Relaxed structures from a DFT study of Si3H8 adsorbed on Ru/Si-terminated CsCl-type RuSi(110) precovered with 14.4 Si per nm²

They can include metastable forms and reference structures, such as a clean host or a free molecule. Learned potentials proposed many of the starting structures, and made any amorphous part.

A slab (H8Ru32Si49), relaxed in rev-vdW-DF2 with the first 32 atoms held:
89
Lattice="10.1525 0 0 -3.3842 9.5719 0 0 0 27.5" pbc="T T F"
Ru 0.846 1.196 6
Si 3.384 1.196 6
Ru 5.922 1.196 6
Si 8.46 1.196 6
Si 0 3.59 6
Ru 2.538 3.59 6
Si 5.076 3.59 6
Ru 7.614 3.59 6
Ru -0.846 5.982 6
Si 1.692 5.982 6
Ru 4.23 5.982 6
Si 6.768 5.982 6
Si -1.692 8.375 6
Ru 0.846 8.375 6
Si 3.384 8.375 6
Ru 5.922 8.375 6
Si 0 0 8.072
Ru 2.538 0 8.072
Si 5.076 0 8.072
Ru 7.614 0 8.072
Ru -0.846 2.393 8.072
Si 1.692 2.393 8.072
Ru 4.23 2.393 8.072
Si 6.768 2.393 8.072
Si -1.692 4.786 8.072
Ru 0.846 4.786 8.072
Si 3.384 4.786 8.072
Ru 5.922 4.786 8.072
Ru -2.538 7.179 8.072
Si 0 7.179 8.072
Ru 2.538 7.179 8.072
Si 5.076 7.179 8.072
Si 3.411 1.229 10.131
Ru 2.535 3.592 10.137
Si 5.087 3.614 10.132
Ru 7.606 3.584 10.125
Si 6.797 6.014 10.137
Si -1.682 8.399 10.135
Ru 0.838 8.37 10.125
Ru 5.923 8.376 10.142
Si 8.436 1.149 10.171
Ru 0.845 1.192 10.151
Ru 5.914 1.188 10.152
Si -0.024 3.543 10.165
Si 1.667 5.936 10.168
Ru -0.857 5.975 10.155
Ru 4.231 5.978 10.151
Si 3.362 8.33 10.165
Si 6.726 2.434 12.133
Si -0.037 7.215 12.132
Si 0.03 0.019 12.238
Ru 2.617 0.12 12.203
Ru 9.142 2.256 12.217
Si 1.709 2.365 12.171
Ru 4.29 2.522 12.222
Ru 0.757 4.606 12.228
Si -1.671 4.741 12.176
Si 3.411 4.803 12.223
Ru 6.002 4.901 12.207
Ru 2.376 7.039 12.217
Si 5.098 7.148 12.17
Ru -2.47 7.311 12.239
Ru 4.144 9.39 12.229
Si 1.716 9.529 12.171
Si 3.991 0.925 14.273
Si 7.382 5.708 14.298
Si 7.696 1.985 14.39
Si 1.108 3.165 14.447
Si 6.023 3.745 14.421
Si 0.939 6.79 14.394
Si 4.491 7.946 14.441
Si -0.761 8.522 14.4
Si 6.296 0.105 14.46
Si -0.214 1.208 14.466
Si 3.629 3.386 14.51
Si -0.458 4.908 14.462
Si 3.174 5.987 14.46
Si 7.008 8.155 14.537
H 5.795 1.683 16.993
H 1.914 1.404 17.099
H 3.227 4.653 17.295
H 5.579 5.144 17.621
H -0.23 8.95 17.623
Si 2.897 0.791 18.044
Si 4.888 2.038 18.132
Si 4.425 4.346 18.139
H 2.282 0.774 19.408
H 5.612 1.692 19.398
H 4.122 4.781 19.537

A slab (H8Ru32Si49), relaxed in rev-vdW-DF2 with the first 32 atoms held:
89
Lattice="10.1525 0 0 -3.3842 9.5719 0 0 0 27.5" pbc="T T F"
Ru 0.846 1.196 6
Si 3.384 1.196 6
Ru 5.922 1.196 6
Si 8.46 1.196 6
Si 0 3.59 6
Ru 2.538 3.59 6
Si 5.076 3.59 6
Ru 7.614 3.59 6
Ru -0.846 5.982 6
Si 1.692 5.982 6
Ru 4.23 5.982 6
Si 6.768 5.982 6
Si -1.692 8.375 6
Ru 0.846 8.375 6
Si 3.384 8.375 6
Ru 5.922 8.375 6
Si 0 0 8.072
Ru 2.538 0 8.072
Si 5.076 0 8.072
Ru 7.614 0 8.072
Ru -0.846 2.393 8.072
Si 1.692 2.393 8.072
Ru 4.23 2.393 8.072
Si 6.768 2.393 8.072
Si -1.692 4.786 8.072
Ru 0.846 4.786 8.072
Si 3.384 4.786 8.072
Ru 5.922 4.786 8.072
Ru -2.538 7.179 8.072
Si 0 7.179 8.072
Ru 2.538 7.179 8.072
Si 5.076 7.179 8.072
Si 3.412 1.229 10.133
Ru 2.535 3.592 10.136
Si 5.088 3.615 10.132
Ru 7.605 3.585 10.125
Si 6.797 6.014 10.139
Si -1.681 8.399 10.135
Ru 0.838 8.37 10.125
Ru 5.924 8.375 10.14
Si 8.434 1.148 10.17
Ru 0.845 1.192 10.15
Ru 5.914 1.188 10.153
Si -0.025 3.543 10.164
Si 1.666 5.935 10.169
Ru -0.857 5.975 10.156
Ru 4.231 5.978 10.151
Si 3.361 8.329 10.163
Si 6.724 2.436 12.139
Si -0.039 7.218 12.139
Si 0.028 0.021 12.231
Ru 2.617 0.118 12.203
Ru 9.141 2.255 12.215
Si 1.708 2.364 12.17
Ru 4.289 2.523 12.221
Ru 0.757 4.603 12.225
Si -1.671 4.742 12.177
Si 3.41 4.804 12.222
Ru 6.002 4.9 12.209
Ru 2.376 7.038 12.217
Si 5.096 7.147 12.172
Ru -2.472 7.313 12.238
Ru 4.145 9.387 12.224
Si 1.717 9.529 12.17
Si 4.009 0.944 14.273
Si 7.395 5.731 14.298
Si 7.7 2.01 14.398
Si 1.116 3.181 14.443
Si 6.037 3.778 14.444
Si 0.945 6.809 14.401
Si 4.502 7.962 14.446
Si -0.742 8.556 14.422
Si 6.31 0.122 14.452
Si -0.211 1.228 14.46
Si 3.646 3.41 14.51
Si -0.45 4.923 14.459
Si 3.179 6.006 14.46
Si 7.021 8.189 14.531
H 1.724 1.193 16.867
H 5.562 1.74 17.272
H 3.424 4.607 17.305
H 1.363 9.034 17.508
H 1.071 4.543 17.892
Si 4.671 0.846 18.075
Si 2.462 1.651 18.088
Si 2.421 3.997 18.235
H 1.749 1.087 19.279
H 5.189 0.816 19.477
H 2.771 4.412 19.628

A slab (H8Ru32Si49), relaxed in rev-vdW-DF2 with the first 32 atoms held:
89
Lattice="10.1525 0 0 -3.3842 9.5719 0 0 0 27.5" pbc="T T F"
Ru 0.846 1.196 6
Si 3.384 1.196 6
Ru 5.922 1.196 6
Si 8.46 1.196 6
Si 0 3.59 6
Ru 2.538 3.59 6
Si 5.076 3.59 6
Ru 7.614 3.59 6
Ru -0.846 5.982 6
Si 1.692 5.982 6
Ru 4.23 5.982 6
Si 6.768 5.982 6
Si -1.692 8.375 6
Ru 0.846 8.375 6
Si 3.384 8.375 6
Ru 5.922 8.375 6
Si 0 0 8.072
Ru 2.538 0 8.072
Si 5.076 0 8.072
Ru 7.614 0 8.072
Ru -0.846 2.393 8.072
Si 1.692 2.393 8.072
Ru 4.23 2.393 8.072
Si 6.768 2.393 8.072
Si -1.692 4.786 8.072
Ru 0.846 4.786 8.072
Si 3.384 4.786 8.072
Ru 5.922 4.786 8.072
Ru -2.538 7.179 8.072
Si 0 7.179 8.072
Ru 2.538 7.179 8.072
Si 5.076 7.179 8.072
Si 3.411 1.228 10.131
Ru 2.532 3.593 10.142
Si 5.087 3.613 10.132
Ru 7.606 3.584 10.125
Si 6.796 6.013 10.135
Si -1.684 8.399 10.133
Ru 0.838 8.37 10.123
Ru 5.921 8.376 10.143
Ru 0.845 1.192 10.151
Ru 5.914 1.187 10.152
Si 8.437 1.15 10.17
Si -0.024 3.545 10.168
Si 1.67 5.936 10.167
Ru -0.856 5.974 10.155
Ru 4.233 5.976 10.15
Si 3.362 8.331 10.165
Si 6.727 2.432 12.131
Si -0.037 7.218 12.122
Si 0.03 0.017 12.237
Ru 2.614 0.117 12.202
Ru 9.143 2.257 12.217
Si 1.71 2.366 12.169
Ru 4.292 2.516 12.22
Ru 0.757 4.612 12.238
Si -1.672 4.741 12.176
Si 3.416 4.802 12.233
Ru 6 4.899 12.207
Ru 2.379 7.042 12.211
Si 5.098 7.148 12.169
Ru -2.472 7.306 12.236
Ru 4.143 9.393 12.231
Si 1.715 9.529 12.172
Si 3.98 0.902 14.278
Si 7.365 5.695 14.296
Si 7.691 1.974 14.387
Si 1.1 3.147 14.442
Si 6.006 3.724 14.411
Si 0.927 6.75 14.37
Si 4.477 7.933 14.435
Si -0.769 8.491 14.384
Si 6.29 0.097 14.466
Si -0.221 1.192 14.466
Si 3.622 3.356 14.514
Si -0.479 4.879 14.472
Si 3.166 5.972 14.468
Si 6.998 8.14 14.535
H 1.828 1.018 16.876
H 1.534 8.255 17.142
H 5.57 2.068 17.301
H -0.607 7.189 17.575
H 3.908 3.792 17.72
Si 0.334 8.258 18.036
Si 2.719 0.813 18.062
Si 4.405 2.45 18.16
H 1.868 0.931 19.29
H 0.789 7.925 19.421
H 4.886 2.56 19.572

A slab (H8Ru32Si49), relaxed in rev-vdW-DF2 with the first 32 atoms held:
89
Lattice="10.1525 0 0 -3.3842 9.5719 0 0 0 27.5" pbc="T T F"
Ru 0.846 1.196 6
Si 3.384 1.196 6
Ru 5.922 1.196 6
Si 8.46 1.196 6
Si 0 3.59 6
Ru 2.538 3.59 6
Si 5.076 3.59 6
Ru 7.614 3.59 6
Ru -0.846 5.982 6
Si 1.692 5.982 6
Ru 4.23 5.982 6
Si 6.768 5.982 6
Si -1.692 8.375 6
Ru 0.846 8.375 6
Si 3.384 8.375 6
Ru 5.922 8.375 6
Si 0 0 8.072
Ru 2.538 0 8.072
Si 5.076 0 8.072
Ru 7.614 0 8.072
Ru -0.846 2.393 8.072
Si 1.692 2.393 8.072
Ru 4.23 2.393 8.072
Si 6.768 2.393 8.072
Si -1.692 4.786 8.072
Ru 0.846 4.786 8.072
Si 3.384 4.786 8.072
Ru 5.922 4.786 8.072
Ru -2.538 7.179 8.072
Si 0 7.179 8.072
Ru 2.538 7.179 8.072
Si 5.076 7.179 8.072
Si 3.412 1.228 10.136
Ru 2.538 3.59 10.138
Si 5.087 3.614 10.132
Ru 7.607 3.584 10.124
Si 6.796 6.016 10.134
Si -1.681 8.4 10.134
Ru 0.837 8.371 10.125
Ru 5.919 8.378 10.14
Si 8.436 1.149 10.17
Ru 0.847 1.191 10.152
Ru 5.914 1.188 10.154
Si -0.023 3.543 10.163
Si 1.667 5.935 10.169
Ru -0.856 5.975 10.152
Ru 4.23 5.978 10.151
Si 3.36 8.33 10.166
Si 6.729 2.432 12.134
Si -0.042 7.22 12.136
Si 0.029 0.018 12.232
Ru 2.617 0.116 12.21
Ru 9.144 2.254 12.217
Si 1.712 2.363 12.171
Ru 4.295 2.524 12.228
Ru 0.759 4.604 12.223
Si -1.669 4.742 12.168
Si 3.412 4.805 12.228
Ru 6.001 4.902 12.203
Ru 2.374 7.041 12.216
Si 5.093 7.149 12.171
Ru -2.476 7.309 12.227
Ru 4.142 9.391 12.232
Si 1.714 9.529 12.178
Si 3.999 0.933 14.293
Si 7.386 5.714 14.278
Si 7.705 2.005 14.395
Si 1.109 3.167 14.442
Si 6.02 3.751 14.411
Si 0.93 6.787 14.395
Si 4.492 7.954 14.446
Si -0.747 8.543 14.428
Si 6.307 0.123 14.466
Si -0.211 1.211 14.465
Si 3.628 3.388 14.518
Si -0.463 4.902 14.451
Si 3.169 5.999 14.46
Si 7.017 8.168 14.524
H 5.058 5.866 16.87
H 6.012 2.142 17.245
H -1.492 4.543 17.21
H -1.766 6.903 17.712
H 3.706 2.687 17.779
Si 5.658 5.223 18.082
Si 7.988 5.521 18.122
Si 5.132 2.933 18.162
H 5.058 5.885 19.286
H -1.668 5.272 19.511
H 5.347 2.435 19.555

A slab (H8Ru32Si49), relaxed in rev-vdW-DF2 with the first 32 atoms held:
89
Lattice="10.1525 0 0 -3.3842 9.5719 0 0 0 27.5" pbc="T T F"
Ru 0.846 1.196 6
Si 3.384 1.196 6
Ru 5.922 1.196 6
Si 8.46 1.196 6
Si 0 3.59 6
Ru 2.538 3.59 6
Si 5.076 3.59 6
Ru 7.614 3.59 6
Ru -0.846 5.982 6
Si 1.692 5.982 6
Ru 4.23 5.982 6
Si 6.768 5.982 6
Si -1.692 8.375 6
Ru 0.846 8.375 6
Si 3.384 8.375 6
Ru 5.922 8.375 6
Si 0 0 8.072
Ru 2.538 0 8.072
Si 5.076 0 8.072
Ru 7.614 0 8.072
Ru -0.846 2.393 8.072
Si 1.692 2.393 8.072
Ru 4.23 2.393 8.072
Si 6.768 2.393 8.072
Si -1.692 4.786 8.072
Ru 0.846 4.786 8.072
Si 3.384 4.786 8.072
Ru 5.922 4.786 8.072
Ru -2.538 7.179 8.072
Si 0 7.179 8.072
Ru 2.538 7.179 8.072
Si 5.076 7.179 8.072
Si 3.411 1.228 10.134
Ru 2.534 3.592 10.139
Si 5.087 3.614 10.131
Ru 7.607 3.583 10.124
Si 6.796 6.015 10.135
Si -1.682 8.4 10.134
Ru 0.838 8.37 10.126
Ru 5.922 8.376 10.139
Si 8.437 1.149 10.171
Ru 0.845 1.192 10.154
Ru 5.914 1.187 10.151
Si -0.024 3.544 10.166
Si 1.667 5.936 10.17
Ru -0.856 5.975 10.154
Ru 4.229 5.979 10.15
Si 3.361 8.33 10.164
Si 6.728 2.432 12.134
Si -0.04 7.218 12.134
Si 0.027 0.018 12.236
Ru 2.616 0.116 12.209
Ru 9.142 2.255 12.22
Si 1.712 2.365 12.171
Ru 4.293 2.519 12.22
Ru 0.757 4.607 12.23
Si -1.67 4.741 12.174
Si 3.414 4.804 12.225
Ru 5.999 4.899 12.202
Ru 2.376 7.041 12.219
Si 5.097 7.148 12.17
Ru -2.474 7.309 12.231
Ru 4.143 9.39 12.225
Si 1.715 9.531 12.172
Si 3.996 0.924 14.286
Si 7.379 5.711 14.282
Si 7.7 1.999 14.395
Si 1.11 3.164 14.441
Si 6.018 3.75 14.418
Si 0.934 6.778 14.391
Si 4.491 7.947 14.441
Si -0.753 8.527 14.417
Si 6.305 0.115 14.457
Si -0.213 1.207 14.469
Si 3.627 3.377 14.509
Si -0.466 4.899 14.467
Si 3.173 5.987 14.465
Si 7.012 8.157 14.529
H 6.004 1.654 17.143
H 3.192 4.243 17.147
H 7.101 4.945 17.465
H 5.53 6.799 17.493
H 3.874 0.803 17.947
Si 4.962 1.794 18.208
Si 5.931 5.535 18.186
Si 4.149 3.997 18.275
H 5.6 1.475 19.523
H 3.388 4.199 19.549
H 6.358 5.867 19.58
